First-principles data

We ran GGA-PBE on Mg4Se3Te in P3m1 and found that its electron effective mass is 0.19 electron masses.
We ran r2SCAN+rVV10 on W2Se3Te in Pmn2_1 and found that its calculated smallest direct gap is 0.985 eV.
We ran GFN1-xTB (tight binding) on WMoSSe3 in P3m1 and found that its hole mass (harmonic mean over directions) is 0.835 m_e.
When Ga3P2As in Imm2 is calculated with GGA-PBEsol, the transverse speed of sound in a polycrystal is 3.297 km/s and the elastic Debye temperature is 395.2 K.